Relaxed structures from a DFT study of randomly placed Ge atoms on Cu sites in Cu (Fm-3m); 2.9 per 100 lattice sites

They can include metastable forms, forms that only their symmetry keeps from distorting, and reference structures, such as a clean host or a free molecule. Many lattices were held, and may come from another functional. Learned potentials proposed many of the starting structures, and made any amorphous part.

A periodic cell (202 Cu and 6 Ge atoms), relaxed in PBEsol with the lattice free:
208
Lattice="3.585 -8.9066 8.9268 3.5847 -7.1334 -10.7201 12.5503 5.348 0.0027" pbc="T T T"
Cu 5.376 -7.113 -8.916
Cu 7.18 -5.271 -8.878
Cu 10.752 -5.343 -8.906
Cu 8.98 -3.537 -8.916
Cu 12.539 -3.543 -8.919
Cu 16.142 -3.546 -8.93
Cu 14.344 -1.762 -8.923
Cu 14.336 0.001 -7.155
Cu 5.355 -8.924 -7.113
Cu 8.989 -8.926 -7.11
Cu 3.589 -7.135 -7.146
Cu 7.177 -7.123 -7.111
Cu 10.756 -7.138 -7.136
Cu 12.534 -5.351 -7.118
Cu 16.146 -5.36 -7.121
Cu 5.384 -5.344 -7.143
Cu 8.972 -5.344 -7.132
Cu 10.759 -3.559 -7.134
Cu 14.343 -3.554 -7.126
Cu 7.181 -3.542 -7.129
Cu 12.546 -1.78 -7.141
Cu 8.966 -10.706 -5.355
Cu 5.383 -7.134 -5.354
Cu 12.543 -7.138 -5.352
Cu 16.129 -7.141 -5.35
Cu 3.601 -5.363 -5.395
Cu 10.756 -5.35 -5.353
Cu 7.182 -5.349 -5.363
Cu 5.391 -3.57 -5.377
Cu 8.971 -3.565 -5.361
Cu 12.545 -3.567 -5.355
Cu 16.132 -3.573 -5.35
Cu 7.185 -1.777 -5.366
Cu 10.753 -1.783 -5.361
Cu 14.338 -1.801 -5.37
Cu 12.525 -0.002 -5.377
Cu 5.371 -10.71 -5.347
Cu 7.171 -8.925 -5.339
Cu 10.76 -8.921 -5.35
Cu 8.972 -7.135 -5.35
Cu 14.341 -5.357 -5.34
Cu 8.952 -12.459 -3.582
Cu 7.166 -10.697 -3.573
Cu 10.755 -10.69 -3.576
Cu 14.348 -10.663 -3.577
Cu 5.377 -8.918 -3.574
Cu 8.967 -8.92 -3.572
Cu 12.547 -8.911 -3.571
Cu 16.139 -8.905 -3.571
Cu 3.601 -7.152 -3.578
Cu 7.181 -7.138 -3.579
Cu 10.754 -7.134 -3.569
Cu 14.338 -7.135 -3.569
Cu 17.926 -7.131 -3.571
Cu 5.406 -5.36 -3.583
Cu 8.965 -5.351 -3.577
Cu 12.543 -5.352 -3.571
Cu 16.133 -5.354 -3.566
Cu 3.603 -3.609 -3.641
Cu 7.183 -3.574 -3.585
Cu 10.75 -3.572 -3.575
Cu 14.339 -3.585 -3.572
Cu 5.408 -1.791 -3.616
Cu 8.964 -1.789 -3.58
Cu 12.524 -1.805 -3.575
Cu 7.179 -0.013 -3.59
Cu 10.74 -0.004 -3.58
Ge 14.326 -0.013 -3.581
Cu 12.522 1.802 -3.583
Ge 3.584 -1.875 -1.89
Cu 8.918 -14.195 -1.787
Cu 7.155 -12.459 -1.785
Cu 10.758 -12.436 -1.785
Cu 14.361 -12.432 -1.773
Cu 5.374 -10.69 -1.788
Cu 8.959 -10.689 -1.786
Cu 12.554 -10.678 -1.783
Cu 16.143 -10.673 -1.785
Cu 19.71 -10.683 -1.784
Cu 7.173 -8.915 -1.79
Cu 10.756 -8.914 -1.787
Cu 14.343 -8.904 -1.785
Cu 17.933 -8.901 -1.783
Cu 5.39 -7.141 -1.793
Cu 8.964 -7.135 -1.79
Cu 12.546 -7.129 -1.787
Cu 16.137 -7.126 -1.785
Cu 3.601 -5.383 -1.784
Cu 7.183 -5.361 -1.791
Cu 10.75 -5.354 -1.79
Cu 14.338 -5.35 -1.788
Cu 1.758 -3.582 -1.78
Cu 5.409 -3.603 -1.795
Cu 8.96 -3.576 -1.791
Cu 12.54 -3.575 -1.789
Cu 16.136 -3.568 -1.786
Cu 7.184 -1.802 -1.791
Cu 10.748 -1.8 -1.791
Cu 14.334 -1.812 -1.778
Cu 5.369 -0.009 -1.803
Cu 8.984 -0.019 -1.79
Cu 12.518 -0.016 -1.774
Cu 10.768 1.787 -1.797
Cu 12.535 3.582 -1.784
Cu 7.17 -14.246 0.007
Cu 8.956 -12.45 0.007
Cu 7.166 -10.683 0.001
Cu 10.759 -10.682 0.005
Cu 14.349 -10.672 0.003
Cu 5.379 -8.909 -0.003
Cu 8.968 -8.911 -0.002
Cu 12.548 -8.903 -0.003
Cu 16.133 -8.899 -0.002
Cu 3.586 -7.139 -0.008
Cu 7.178 -7.137 -0.003
Cu 10.756 -7.126 -0.005
Cu 14.339 -7.123 -0.006
Cu 17.924 -7.12 0.002
Cu 5.39 -5.37 -0.002
Cu 8.962 -5.351 -0.002
Cu 12.544 -5.346 -0.007
Cu 16.132 -5.341 -0.005
Cu 3.585 -3.626 -0.003
Cu 7.171 -3.573 -0.001
Cu 10.747 -3.576 -0.002
Cu 14.337 -3.567 -0.006
Cu 1.799 -1.774 0
Cu 5.372 -1.791 -0.002
Cu 8.964 -1.798 0
Cu 12.537 -1.799 -0.002
Cu 7.183 -0.022 0.013
Cu 10.748 -0.024 -0.009
Cu 14.332 -0.025 0.011
Ge 3.576 0.194 0.004
Cu 5.413 1.846 0.019
Cu 8.963 1.787 0.004
Cu 12.561 1.783 -0.008
Cu 10.751 3.59 -0.008
Cu 7.168 -12.469 1.779
Cu 5.369 -10.684 1.773
Cu 8.968 -10.683 1.781
Cu 12.558 -10.679 1.784
Cu 7.174 -8.906 1.779
Cu 10.763 -8.903 1.778
Cu 14.339 -8.9 1.779
Cu 5.381 -7.132 1.781
Cu 8.97 -7.125 1.778
Cu 12.55 -7.118 1.776
Cu 16.125 -7.12 1.774
Cu 3.583 -5.383 1.791
Cu 7.179 -5.355 1.784
Cu 10.756 -5.341 1.779
Cu 14.337 -5.337 1.773
Cu 1.781 -3.6 1.791
Cu 5.4 -3.603 1.786
Cu 8.958 -3.57 1.786
Cu 12.545 -3.567 1.781
Cu 16.132 -3.556 1.776
Cu 7.177 -1.791 1.786
Cu 10.749 -1.807 1.79
Cu 14.335 -1.793 1.783
Cu 5.391 0.009 1.805
Cu 8.948 -0.018 1.795
Cu 12.55 -0.031 1.791
Ge 10.763 1.779 1.8
Ge 3.593 -1.871 1.885
Cu 7.168 -10.691 3.538
Cu 10.764 -7.119 3.548
Cu 17.914 -7.109 3.537
Cu 5.371 -8.901 3.551
Cu 8.972 -8.903 3.551
Cu 12.553 -8.903 3.561
Cu 3.581 -7.13 3.57
Cu 7.172 -7.12 3.559
Cu 14.337 -7.116 3.559
Cu 5.383 -5.354 3.573
Cu 8.969 -5.34 3.564
Cu 12.553 -5.333 3.561
Cu 16.121 -5.332 3.552
Cu 3.583 -3.625 3.627
Cu 7.173 -3.566 3.569
Cu 10.755 -3.561 3.569
Cu 14.341 -3.555 3.563
Cu 8.958 -1.785 3.576
Cu 12.546 -1.788 3.576
Cu 10.75 -0.023 3.596
Cu 14.332 -0.016 3.58
Cu 5.345 -10.672 5.315
Cu 7.172 -8.89 5.312
Cu 5.373 -7.12 5.344
Cu 8.955 -7.119 5.326
Cu 12.568 -7.118 5.332
Cu 7.176 -5.326 5.337
Cu 10.765 -5.32 5.336
Cu 14.339 -5.328 5.348
Cu 3.58 -5.364 5.37
Cu 8.965 -3.554 5.351
Cu 12.551 -3.554 5.354
Cu 16.13 -3.551 5.351
Cu 10.755 -1.781 5.361
Cu 14.341 -1.78 5.361
Cu 5.368 -8.882 7.125
Cu 3.582 -7.121 7.143
Ge 10.763 -7.109 7.125
Cu 7.16 -7.046 7.093
Cu 8.963 -5.299 7.136
Cu 12.57 -5.313 7.139
Cu 14.344 -3.543 7.142

A periodic cell (202 Cu and 6 Ge atoms), relaxed in PBEsol with the lattice free:
208
Lattice="3.5659 -7.1489 -10.728 -10.7188 3.577 -7.1607 7.1415 10.7278 -3.5756" pbc="T T T"
Cu -3.577 1.792 -19.663
Cu -1.793 3.574 -19.667
Cu -0.022 5.371 -19.665
Cu -5.369 -1.785 -17.878
Cu -3.583 0.005 -17.874
Cu -1.795 1.787 -17.88
Cu -3.581 3.577 -17.888
Cu -0.014 3.571 -17.881
Cu -1.802 5.362 -17.887
Cu 1.768 5.364 -17.879
Cu 5.348 5.362 -17.853
Cu -0.024 7.152 -17.89
Cu -5.376 -3.573 -16.086
Cu -7.159 -1.786 -16.101
Cu -3.589 -1.786 -16.085
Cu -5.374 0.005 -16.101
Cu -1.802 0.002 -16.084
Cu 1.78 -0.006 -16.057
Cu -3.584 1.793 -16.103
Cu -0.016 1.792 -16.085
Cu 3.576 1.785 -16.079
Cu -1.802 3.576 -16.104
Cu 1.777 3.576 -16.091
Cu 5.356 3.572 -16.087
Cu -3.587 5.363 -16.11
Cu -0.018 5.358 -16.109
Cu 3.564 5.359 -16.097
Cu 1.772 7.15 -16.123
Cu -1.809 7.15 -16.113
Cu -0.022 8.944 -16.121
Cu -0.033 7.149 -14.353
Cu -1.809 8.95 -14.35
Cu 1.759 8.943 -14.351
Cu -3.581 -3.573 -14.303
Cu -0.007 -3.572 -14.291
Cu -5.376 -1.784 -14.316
Cu -1.795 -1.782 -14.3
Cu 1.784 -1.785 -14.289
Cu -7.161 0.007 -14.327
Cu -3.586 0.007 -14.328
Cu -0.009 0.006 -14.301
Cu 3.577 0.002 -14.294
Cu -5.372 1.797 -14.327
Cu -1.797 1.794 -14.315
Cu 1.784 1.793 -14.31
Cu 5.36 1.786 -14.297
Cu -3.587 3.58 -14.325
Cu -0.009 3.578 -14.317
Cu 3.573 3.577 -14.311
Cu 7.138 3.574 -14.303
Cu 10.699 3.581 -14.296
Cu 1.775 5.348 -14.328
Cu -1.803 5.357 -14.329
Cu 5.357 5.361 -14.311
Cu 3.581 7.137 -14.331
Cu -3.595 7.15 -14.335
Cu -5.386 0.01 -12.559
Cu -3.582 1.811 -12.55
Cu -1.819 7.139 -12.569
Cu -3.613 8.947 -12.562
Cu -0.011 8.963 -12.567
Cu -1.805 10.786 -12.582
Cu -0.004 -5.365 -12.509
Cu -1.787 -3.572 -12.52
Cu 1.781 -3.572 -12.509
Cu -3.579 -1.796 -12.544
Cu -0.002 -1.781 -12.519
Cu 3.571 -1.782 -12.51
Cu -1.78 0.01 -12.537
Cu 1.785 0.007 -12.524
Cu 5.359 0.001 -12.512
Cu -7.157 1.8 -12.546
Cu -0.001 1.796 -12.528
Cu 3.574 1.79 -12.523
Cu 7.141 1.788 -12.513
Cu -5.372 3.586 -12.543
Cu -1.794 3.577 -12.538
Cu 1.786 3.566 -12.529
Cu 5.357 3.576 -12.521
Cu 8.917 3.578 -12.514
Cu -3.586 5.364 -12.538
Cu -0.025 5.351 -12.533
Cu 3.583 5.35 -12.524
Cu 7.139 5.362 -12.52
Cu 5.374 7.148 -12.526
Cu -5.362 7.153 -12.53
Ge 1.771 7.155 -12.53
Cu -7.17 0.016 -10.765
Cu -8.942 1.811 -10.762
Cu -5.386 1.818 -10.766
Cu -1.791 5.331 -10.752
Ge -1.809 9.019 -10.827
Cu 1.777 -5.361 -10.724
Cu 0 -3.575 -10.736
Cu 3.565 -3.572 -10.727
Cu -1.769 -1.796 -10.737
Cu 1.782 -1.783 -10.734
Cu 5.353 -1.786 -10.727
Ge -3.576 0.006 -10.739
Cu 0.014 0.009 -10.739
Cu 3.568 0.003 -10.737
Cu -1.773 1.816 -10.745
Cu 1.792 1.791 -10.739
Cu 5.354 1.788 -10.736
Cu -7.155 3.588 -10.745
Cu -3.583 3.595 -10.747
Cu 0.007 3.576 -10.743
Cu 3.572 3.578 -10.738
Cu 7.135 3.575 -10.732
Cu -5.367 5.37 -10.742
Cu 1.783 5.356 -10.725
Cu 5.358 5.362 -10.735
Cu 8.915 5.366 -10.734
Cu -3.584 7.139 -10.739
Cu -0.033 7.145 -10.723
Cu 3.594 7.148 -10.717
Cu 7.139 7.153 -10.735
Cu -5.373 8.938 -10.73
Cu 1.789 8.934 -10.707
Cu -0.004 10.743 -10.73
Cu -3.608 10.755 -10.736
Cu -1.813 12.54 -10.731
Cu 0.002 -1.788 -8.95
Cu 3.564 -1.784 -8.951
Cu -5.379 0.007 -8.953
Cu 1.789 0.005 -8.952
Cu 5.349 0.001 -8.951
Cu -7.171 1.805 -8.97
Cu -3.562 1.815 -8.951
Cu 0.01 1.797 -8.961
Cu 3.573 1.79 -8.955
Cu -5.375 3.597 -8.96
Cu 5.352 3.575 -8.954
Cu 7.13 5.368 -8.952
Cu 1.778 -3.575 -8.947
Cu -3.554 -1.793 -8.934
Cu -1.764 0.008 -8.934
Cu -8.938 3.585 -8.947
Cu -1.783 3.565 -8.938
Cu 1.799 3.576 -8.947
Cu -3.605 5.339 -8.936
Cu 0.03 5.336 -8.937
Cu -7.15 5.369 -8.938
Cu 3.574 5.365 -8.948
Cu 1.798 7.149 -8.922
Cu -5.375 7.153 -8.94
Cu 5.355 7.155 -8.943
Cu -3.573 8.936 -8.933
Cu -0.012 8.938 -8.923
Cu 3.575 8.936 -8.931
Cu 1.776 10.705 -8.91
Cu -1.797 10.754 -8.927
Cu -0.02 12.521 -8.915
Ge -1.793 7.056 -8.843
Cu -1.779 -1.789 -7.156
Cu 1.781 -1.784 -7.168
Cu 0.007 -0.012 -7.172
Cu 3.565 0.005 -7.169
Ge -5.361 1.801 -7.152
Cu -1.781 1.794 -7.16
Cu 1.806 1.795 -7.177
Cu 5.35 1.788 -7.168
Cu 0.018 3.59 -7.157
Cu 3.58 3.579 -7.159
Cu 5.347 5.367 -7.166
Cu 7.131 7.161 -7.166
Cu 5.353 8.942 -7.15
Cu -3.554 -0.014 -7.137
Cu -7.169 3.594 -7.147
Cu -3.567 3.593 -7.137
Cu -1.781 5.314 -7.087
Cu -5.372 5.374 -7.141
Cu 1.805 5.359 -7.143
Cu -3.603 7.144 -7.113
Cu 0.03 7.142 -7.11
Cu 3.575 7.152 -7.148
Cu -1.789 8.942 -7.108
Cu 1.786 8.934 -7.139
Cu -0.007 10.72 -7.141
Cu 3.571 10.72 -7.142
Cu 1.775 -3.565 -5.382
Cu -0.005 -1.795 -5.372
Cu -1.794 -0.013 -5.357
Cu 1.799 -0.002 -5.377
Ge 0.01 1.796 -5.355
Cu 3.586 1.793 -5.371
Cu 1.817 3.592 -5.356
Cu 3.584 5.364 -5.36
Cu 5.35 7.159 -5.366
Cu 3.572 8.936 -5.358
Cu 7.131 8.95 -5.367
Cu 5.353 10.724 -5.356
Cu -3.577 1.784 -5.336
Cu -5.367 3.59 -5.336
Cu -1.798 3.577 -5.333
Cu -3.58 5.361 -5.342
Cu 0.016 5.37 -5.34
Cu 1.803 7.145 -5.349
Cu -0.001 -0.01 -3.558
Cu 1.801 1.792 -3.554
Cu 3.577 3.576 -3.569
Cu 1.802 5.364 -3.561
Cu 3.58 7.15 -3.567
Cu 5.351 8.942 -3.57
Cu -1.799 1.783 -3.543
Cu 0.009 3.592 -3.545
Cu 0.001 1.788 -1.764
Cu 1.793 3.576 -1.775

A periodic cell (202 Cu and 6 Ge atoms), relaxed in PBEsol with the lattice free:
208
Lattice="-0.0069 7.1271 10.7242 -0.0028 -10.6851 7.1457 14.3377 -0.0017 -0.008" pbc="T T T"
Ge 3.676 -1.78 1.685
Cu 14.321 -1.782 1.748
Cu 7.193 -1.78 1.774
Cu 10.719 -1.781 1.763
Cu 1.787 -0.004 1.78
Cu 5.416 0.027 1.776
Cu 8.955 0.007 1.779
Cu 12.532 0.011 1.767
Cu 1.805 -5.34 3.577
Cu 5.385 -5.337 3.57
Cu 8.951 -5.347 3.571
Cu 12.527 -5.35 3.587
Cu 3.601 -3.558 3.577
Cu 7.176 -3.569 3.572
Cu 10.719 -3.58 3.574
Cu 14.323 -3.606 3.579
Cu 5.418 -1.781 3.581
Cu 8.941 -1.782 3.575
Ge 12.509 -1.785 3.579
Cu 3.598 -0.004 3.579
Cu 7.177 0.007 3.575
Cu 10.722 0.019 3.574
Cu 14.316 0.044 3.577
Cu 1.796 1.78 3.574
Cu 5.383 1.775 3.576
Cu 8.956 1.785 3.575
Cu 12.526 1.799 3.573
Ge 1.732 -1.779 3.668
Cu 1.796 -7.107 5.385
Cu 5.386 -7.117 5.357
Cu 8.953 -7.123 5.357
Cu 12.529 -7.128 5.378
Cu 14.328 -5.352 5.374
Cu 3.595 -5.338 5.363
Cu 7.169 -5.344 5.361
Cu 10.736 -5.348 5.365
Cu 1.787 -3.583 5.401
Cu 5.384 -3.561 5.361
Cu 8.948 -3.566 5.366
Cu 12.527 -3.583 5.384
Cu 3.601 -1.78 5.399
Cu 7.172 -1.782 5.364
Cu 10.723 -1.783 5.383
Cu 14.294 -1.782 5.438
Cu 1.782 0.027 5.398
Cu 5.382 -0.003 5.36
Cu 8.953 0.003 5.364
Cu 12.528 0.021 5.386
Cu 3.59 1.772 5.364
Cu 7.17 1.779 5.361
Cu 10.741 1.785 5.364
Cu 14.323 1.79 5.372
Cu 1.791 3.542 5.383
Cu 5.383 3.556 5.362
Cu 8.955 3.563 5.358
Cu 12.529 3.565 5.363
Cu 5.392 -8.898 7.134
Cu 8.955 -8.9 7.139
Cu 12.527 -8.908 7.141
Cu 3.596 -7.127 7.145
Cu 7.17 -7.123 7.144
Cu 10.736 -7.126 7.146
Cu 14.329 -7.131 7.146
Cu 1.797 -5.353 7.145
Cu 5.385 -5.345 7.148
Cu 8.948 -5.348 7.149
Cu 7.165 -3.566 7.147
Cu 5.387 -1.78 7.148
Cu 8.949 -1.784 7.15
Cu 7.169 -0.001 7.142
Cu 10.734 0.004 7.149
Cu 5.386 1.777 7.143
Cu 8.954 1.785 7.144
Cu 3.593 3.556 7.146
Cu 7.171 3.561 7.139
Cu 10.741 3.566 7.146
Cu 1.793 -8.905 7.158
Cu 12.524 -5.351 7.151
Cu 3.595 -3.566 7.154
Cu 10.732 -3.57 7.151
Cu 14.324 -3.576 7.16
Cu 1.79 -1.775 7.179
Cu 12.512 -1.781 7.179
Cu 3.59 0.005 7.152
Cu 14.325 0.014 7.16
Cu 1.791 1.789 7.157
Cu 12.526 1.79 7.153
Cu 14.324 3.563 7.15
Cu 3.589 -8.897 8.932
Cu 7.174 -8.896 8.931
Cu 10.739 -8.902 8.927
Cu 14.329 -8.907 8.921
Cu 1.792 -7.141 8.916
Cu 5.383 -7.13 8.931
Cu 8.952 -7.124 8.933
Cu 12.53 -7.13 8.923
Cu 3.607 -5.352 8.92
Cu 14.314 -5.354 8.913
Cu 7.165 -5.348 8.933
Cu 10.736 -5.35 8.93
Cu 1.795 -3.558 8.916
Cu 5.381 -3.563 8.933
Cu 8.946 -3.57 8.93
Cu 12.526 -3.572 8.93
Cu 3.595 -1.778 8.928
Cu 7.167 -1.782 8.931
Cu 10.729 -1.784 8.933
Cu 14.327 -1.782 8.923
Cu 1.794 0.014 8.93
Cu 5.383 0.002 8.925
Cu 8.95 0.001 8.927
Cu 12.528 0.008 8.916
Cu 3.594 1.781 8.923
Cu 7.172 1.777 8.92
Cu 10.736 1.786 8.929
Cu 14.328 1.792 8.926
Cu 1.793 3.561 8.925
Cu 5.39 3.555 8.916
Cu 8.954 3.562 8.921
Cu 12.529 3.566 8.93
Cu 3.599 5.345 8.908
Cu 7.184 5.346 8.908
Cu 10.736 5.345 8.926
Cu 14.323 5.343 8.926
Cu 3.603 -7.139 10.724
Cu 7.166 -7.127 10.721
Cu 10.738 -7.124 10.717
Cu 14.314 -7.144 10.714
Cu 12.519 -5.352 10.711
Ge 1.788 -5.347 10.718
Cu 5.392 -5.346 10.72
Cu 8.949 -5.344 10.717
Cu 7.165 -3.561 10.718
Cu 10.736 -3.566 10.713
Cu 14.316 -3.553 10.705
Cu 3.602 -3.547 10.717
Cu 1.795 -1.764 10.696
Cu 5.382 -1.774 10.715
Cu 8.948 -1.783 10.715
Cu 12.528 -1.794 10.69
Cu 0.008 0.011 10.692
Cu 3.591 0.011 10.706
Cu 7.165 0.001 10.71
Cu 10.727 0.002 10.698
Cu 1.794 1.794 10.71
Cu 5.388 1.781 10.704
Cu 8.95 1.779 10.709
Cu 12.533 1.8 10.695
Cu 3.595 3.542 10.683
Cu -0.005 3.571 10.712
Cu 7.178 3.556 10.702
Cu 10.733 3.563 10.711
Cu 1.783 5.345 10.677
Cu 5.436 5.347 10.66
Cu 8.949 5.346 10.706
Cu 12.523 5.343 10.698
Cu 3.6 -5.344 12.525
Cu 7.167 -5.342 12.504
Cu 10.74 -5.342 12.501
Cu 14.312 -5.348 12.517
Cu 1.79 -3.561 12.507
Cu 5.381 -3.559 12.504
Cu 8.951 -3.562 12.5
Cu 12.527 -3.578 12.498
Cu 3.603 -1.771 12.485
Cu 7.164 -1.778 12.5
Cu 10.726 -1.796 12.499
Cu 14.327 -1.796 12.477
Cu 1.804 0.024 12.482
Cu 5.38 0.011 12.499
Cu 8.936 0 12.499
Ge 12.544 0.007 12.497
Cu 0.011 1.806 12.499
Cu 3.588 1.782 12.5
Cu 7.169 1.78 12.498
Cu 10.724 1.793 12.5
Cu 5.409 3.542 12.495
Cu 1.789 3.574 12.499
Cu 8.947 3.559 12.499
Cu 12.527 3.564 12.488
Cu 1.786 -5.355 14.311
Cu 5.386 -5.341 14.288
Cu 8.957 -5.339 14.281
Cu 12.524 -5.343 14.294
Cu 3.599 -3.564 14.289
Cu 7.169 -3.556 14.283
Cu 10.738 -3.561 14.29
Cu 14.309 -3.578 14.291
Ge 1.78 -1.769 14.297
Cu 5.394 -1.769 14.288
Cu 8.949 -1.779 14.287
Cu 12.516 -1.79 14.308
Cu -0.007 0.025 14.32
Cu 3.603 0.022 14.294
Cu 7.163 0.008 14.29
Cu 10.718 0 14.307
Cu 1.785 -3.563 16.088
Cu 8.952 -3.554 16.073
Cu 12.526 -3.561 16.079
Cu 5.387 -3.547 16.064
Cu 3.598 -1.766 16.086
Cu 7.17 -1.768 16.071
Cu 10.732 -1.779 16.081
Cu 14.309 -1.777 16.098
Cu 3.59 -3.531 17.835
Cu 10.732 -3.559 17.861
Cu 14.323 -3.56 17.858
Cu 7.174 -3.548 17.854
